Hf2Al4C5 (R-3m), (10-11) surface, ending in half a plane of Hf over C
functional: r2SCAN
vacuum work function: 4.12 eV

spinel CuTi2S4(100) slab, outermost layer Ti2S4, subsurface Cu
functional: r2SCAN
vacuum work function: 5.11 eV

Pt3Ga(001) slab (I4/mcm), outermost layer PtGa, subsurface 2 Pt
functional: r2SCAN
vacuum work function: 4.78 eV

VCo2Ni(10-11) slab (R-3m), outermost layer a half layer of Ni, subsurface 2 Co
functional: r2SCAN
vacuum work function: 4.70 eV

Sc6Zr2O(001) slab (C2/m), outermost layer a half layer of O, subsurface 2 Sc
functional: r2SCAN
vacuum work function: 3.44 eV

γ-CuTi-type TiAg(001) slab, outermost layer Ag, subsurface Ti
functional: r2SCAN
vacuum work function: 3.62 eV

SrIrIn4(100) slab (Pmma), outermost layer In, subsurface SrIrIn
functional: r2SCAN
vacuum work function: 3.86 eV

Gd2Ni2In(001) slab (Cmmm), outermost layer 2 Gd, subsurface Ni2In
functional: r2SCAN
vacuum work function: 3.02 eV

Zr6FeTe2(10-10) slab (P-62m), outermost layer Zr, subsurface Te
functional: r2SCAN
vacuum work function: 3.50 eV

LiLaBi2(001) slab (P4/nmm), outermost layer La, subsurface Bi
functional: r2SCAN+rVV10
vacuum work function: 2.45 eV

FeCoP(100) slab (Pnma), outermost layer Fe, subsurface Co
functional: r2SCAN
vacuum work function: 4.08 eV

CaMnFeP2(001) slab (I-4m2), outermost layer P, subsurface MnFe
functional: r2SCAN
vacuum work function: 5.68 eV

TiNbFe4 (F-43m), (110) surface, ending in 2 Fe over TiNbFe2
functional: r2SCAN
vacuum work function: 4.03 eV

NiCo2S4(110) slab (Fd-3m), outermost layer S, subsurface Co
functional: r2SCAN
vacuum work function: 5.33 eV

NiPt3 (Cmmm), (001) surface, ending in half a plane of NiPt over 2 Pt
functional: r2SCAN
vacuum work function: 5.12 eV

GdNiZn (P-62m), (11-21) surface, ending in 2 Ni over 2 Gd
functional: r2SCAN
vacuum work function: 3.20 eV

high-temperature V3O5(001) slab (C2/c), outermost layer O, subsurface V and O
functional: r2SCAN
vacuum work function: 4.59 eV

Co4Al3Si(100) slab (P4/mmm), outermost layer Al3Si, subsurface 4 Co
functional: r2SCAN
vacuum work function: 3.98 eV

Ni2Zn3Ge (Fd-3m), (111) surface, ending in Ni over 3 Ge
functional: r2SCAN
vacuum work function: 4.36 eV

YRhSi(100) slab (Pnma), outermost layer a half layer of Y, subsurface Rh
functional: r2SCAN
vacuum work function: 2.47 eV

Sc6Ir7Al16 (Fm-3m), (111) surface, ending in 3 Sc over 3 Al
functional: r2SCAN
vacuum work function: 3.52 eV

Ru2P(100) slab (Pnma), outermost layer a half layer of P, subsurface Ru
functional: r2SCAN
vacuum work function: 4.81 eV

TiS(10-10) slab (P-6m2), outermost layer Ti, subsurface S
functional: r2SCAN
vacuum work function: 4.25 eV

Hf2Ga3(111) slab (Fdd2), outermost layer Ga, subsurface Ga and Hf
functional: r2SCAN
vacuum work function: 4.55 eV

NbRh(001) slab (Pmma), outermost layer Rh, subsurface 2 Nb
functional: r2SCAN
vacuum work function: 4.52 eV

Ca5Pt3(110) slab (I4/mcm), outermost layer 2 Ca, subsurface Pt
functional: r2SCAN
vacuum work function: 2.76 eV

T-phase Mg3Mn2Al18(111) slab, outermost layer 3 Al, subsurface 3 Al and 6 Al
functional: r2SCAN
vacuum work function: 4.32 eV

Mg2In (P-62m), (0001) surface, ending in Mg3In over Mg3In2
functional: r2SCAN
vacuum work function: 3.38 eV

Y5Al (P4/mmm), (001) surface, ending in Y over Al
functional: r2SCAN
vacuum work function: 3.25 eV

ordered Ga0.5Al0.5Sb0.5As0.5(0001) slab (R3m), outermost layer Ga, subsurface As
functional: r2SCAN+rVV10
vacuum work function: 3.57 eV

HfTe (P-6m2), (0001) surface, ending in half a plane of Te over Hf
functional: r2SCAN
vacuum work function: 4.78 eV

BiIn2S4(011) slab (Imma), outermost layer Bi, subsurface In
functional: r2SCAN+rVV10
vacuum work function: 3.00 eV